{"formula": "Na3LiC2O6", "sg": "No. 8", "xc": "MACE-MPA-0 (machine-learned potential)", "remark": "doubtful: the cell and its end members may not have kept one structure", "mixing enthalpy with respect to C2/m Na2CO3 and C2/m Li2CO3 [meV per atom]": 20.09}